Computed values

## perovskite CaZrO3, (110) film at -2% biaxial strain, space group Pnma, pseudocubic axes a ≤ b, single domain at 0 K and fixed strain
PBEsol results
remark: not checked against measurements
large-signal ε<sub>r</sub> (E ⊥ film plane, ±1 MV/cm): 31.1
electric-field-induced polarisation normal to the film plane at 1 MV/cm: 2.66 μC/cm2
out-of-plane energy storage density at 1 MV/cm: 1.32 J/cm³

## anatase TiO<sub>2</sub> supercell of 8 formula units with 1 Pb and 2 Ta substituting for Ti, lowest in energy of the arrangements tried, relaxed to σ<sub>ij</sub> = 0, P2 space group, ideal anatase frame with a ≤ b, one domain, fixed-strain response at 0 K
r2SCAN+rVV10 with PBEsol's Born charges and ε∞ results
remark: this method missed its lab check; functionals disagree on how polar it is
effective k value along b over ±1 MV/cm: 39.4
electric-field-induced polarisation at 1 MV/cm along the stiffer of +b and −b: 3.31 μC/cm2
W<sub>st</sub> (1 MV/cm, E ∥ b, stiffer sense): 1.64 J/cm³
P<sub>ind</sub> along b at 1 MV/cm (softer field polarity): 3.49 μC/cm2
energy stored per unit volume in a 1 MV/cm field along the softer of the ±b directions: 1.76 J/cm³

## anatase TiO<sub>2</sub>:La (2 La replacing Ti, 1 O vacancy, 24-formula-unit cell), lowest arrangement found, stress-free, space group Pmm2, the ideal anatase cell's axes a ≤ b, single domain at 0 K and fixed strain
PBEsol results
remark: the same calculation in r2SCAN+rVV10 missed its lab check; the anatase cell is partly reconstructed; the cell is polar, so this may be a frozen ferroelectric's response
ΔD/(ε<sub>0</sub> ΔE) along a between E = ±1 MV/cm: 66.5
a-axis polarisation induced by a field of 1 MV/cm: 5.80 μC/cm2
stored energy density at 1 MV/cm along a: 2.88 J/cm³

## perovskite compound LaAlO<sub>3</sub>, monodomain C2/c phase under 0% (110) epitaxial strain, pseudocubic axes chosen so that a ≤ b, 0 K, lattice vectors fixed
LDA results
remark: not checked against measurements; its symmetry isn't settled
large-signal ε<sub>r</sub> (E ⊥ film plane, ±1 MV/cm): 26.7
electric-field-induced polarisation normal to the film plane at 1 MV/cm: 2.27 μC/cm2
out-of-plane energy storage density at 1 MV/cm: 1.14 J/cm³

## perovskite compound BiScO<sub>3</sub>, stress-free R3c reference state, axes a<sub>pc</sub> ≤ b<sub>pc</sub> ≤ c<sub>pc</sub>, monodomain at 0 K, fixed-strain boundary conditions
r2SCAN+rVV10 with PBEsol's Born charges and ε∞ results
remark: not checked against measurements; the cell is polar, so this may be a frozen ferroelectric's response
effective dielectric constant along the c axis over a ±1 MV/cm field range: 44.0
induced polarization at 1 MV/cm in the stiffer direction along the c axis: 3.38 μC/cm2
dielectric energy density at 1 MV/cm along the stiffer of the ±c directions: 1.63 J/cm³
field-induced polarization at 1 MV/cm along c (softer field polarity): 4.24 μC/cm2
stored energy density W at E = 1 MV/cm (E ∥ c, softer sense): 2.22 J/cm³

## anatase phase of TiO<sub>2</sub>, stress-free, space group I41/amd, the ideal anatase cell's axes a ≤ b, single domain at 0 K and fixed strain
PBEsol results
remark: the same calculation in r2SCAN+rVV10 missed its lab check
effective k value along b over ±1 MV/cm: 62.6
change in polarization along b on applying 1 MV/cm: 5.45 μC/cm2
dielectric energy density at an applied field of 1 MV/cm in the b direction: 2.73 J/cm³

## rutile TiO<sub>2</sub> with 1 Ti replaced by Ca and 1 oxygen vacancy in a supercell of 16 formula units, lowest arrangement found, stress-free, space group Fmm2, the ideal rutile cell's axes a ≤ b, single domain at 0 K and fixed strain
r2SCAN+rVV10 with PBEsol's Born charges and ε∞ results
remark: this method missed its lab check; the rutile cell can't hold a distortion that may lower it; undoped rutile TiO2 comes out much too soft
effective dielectric constant along the c axis over a ±1 MV/cm field range: 162
ΔP<sub>c</sub> at 1 MV/cm: 14.24 μC/cm2
energy-storage density W at E = 1 MV/cm (E ∥ c): 6.67 J/cm³

## 8-formula-unit perovskite SrTiO<sub>3</sub> cell containing 1 In and 1 Ta in place of Ti atoms, Cm symmetry, lowest in energy of the configurations tested, zero-stress cell, axes a<sub>pc</sub> ≤ b<sub>pc</sub> ≤ c<sub>pc</sub>, single domain at constant strain and 0 K
LDA results
remark: the same calculation in r2SCAN+rVV10 missed its lab check; functionals give different space groups; the cell is polar, so this may be a frozen ferroelectric's response; omits the quantum motion that keeps real SrTiO3 non-polar
effective k value along b over ±1 MV/cm: 150
electric-field-induced polarisation at 1 MV/cm along the stiffer of +b and −b: 12.71 μC/cm2
W<sub>st</sub> (1 MV/cm, E ∥ b, stiffer sense): 4.61 J/cm³
P<sub>ind</sub> along b at 1 MV/cm (softer field polarity): 13.69 μC/cm2
energy stored per unit volume in a 1 MV/cm field along the softer of the ±b directions: 4.72 J/cm³

## rutile TiO<sub>2</sub> with 1 Be_Ti and 2 H_i per 8-f.u. cell, lowest in energy of the configurations sampled, zero-stress P1 structure, undistorted rutile axes a ≤ b, monodomain at 0 K with strain held fixed
LDA results
remark: the same calculation in r2SCAN+rVV10 missed its lab check; the rutile cell is partly reconstructed; the cell is polar, so this may be a frozen ferroelectric's response; undoped rutile TiO2 comes out much too soft
effective k value along b over ±1 MV/cm: 65.6
electric-field-induced polarisation at 1 MV/cm along the stiffer of +b and −b: 5.54 μC/cm2
W<sub>st</sub> (1 MV/cm, E ∥ b, stiffer sense): 2.74 J/cm³
P<sub>ind</sub> along b at 1 MV/cm (softer field polarity): 5.90 μC/cm2
energy stored per unit volume in a 1 MV/cm field along the softer of the ±b directions: 2.99 J/cm³

## anatase TiO2 with 1 La for Ti and 1 F for O in 16 formula units, lowest arrangement found, stress-free, space group Pm, the ideal anatase cell's axes a ≤ b, single domain at 0 K and fixed strain
r2SCAN+rVV10 with PBEsol's Born charges and ε∞ results
remark: this method missed its lab check; the cell is polar, so this may be a frozen ferroelectric's response
ΔD/(ε<sub>0</sub> ΔE) along a between E = ±1 MV/cm: 51.3
polarization change ΔP along a under 1 MV/cm applied in the dielectrically stiffer sense: 4.44 μC/cm2
energy storage density at 1 MV/cm along the a axis, in the stiffer sense: 2.20 J/cm³
induced polarization P<sub>ind</sub> (1 MV/cm, E ∥ a, softer sense): 4.46 μC/cm2
stored energy density ∫E dP from 0 to 1 MV/cm along a, in the softer sense: 2.21 J/cm³

## anatase TiO<sub>2</sub>:Pb (1 Pb replacing Ti, 1 O vacancy, 8-formula-unit cell), lowest-energy config. found, zero-stress cell, s.g. Cm, ideal-anatase axes a ≤ b, monodomain, const. strain, 0 K
r2SCAN+rVV10 with PBEsol's Born charges and ε∞ results
remark: this method missed its lab check; the anatase cell is partly reconstructed; the cell is polar, so this may be a frozen ferroelectric's response
ΔD/(ε<sub>0</sub> ΔE) along a between E = ±1 MV/cm: 39.8
a-axis polarisation induced by a field of 1 MV/cm: 3.43 μC/cm2
stored energy density at 1 MV/cm along a: 1.69 J/cm³

## (110)-oriented SrTiO<sub>3</sub>/BaTiO<sub>3</sub> perovskite superlattice, 1 and 3 cation planes in turn, stress-free, space group Pm, pseudocubic axes a ≤ b, single domain at 0 K and fixed strain
PBEsol results
remark: the same calculation in r2SCAN+rVV10 missed its lab check; the cell is polar, so this may be a frozen ferroelectric's response; omits the quantum motion that keeps real SrTiO3 non-polar
out-of-plane ε<sub>r</sub> between E = ±1 MV/cm: 99.7
field-induced out-of-plane polarization at 1 MV/cm: 8.74 μC/cm2
dielectric energy density under a field of 1 MV/cm applied normal to the layers: 4.82 J/cm³